## Ga2AlAs3 [I-4m2]
DFT-PBEsol results
E_f: -0.4 eV atom⁻¹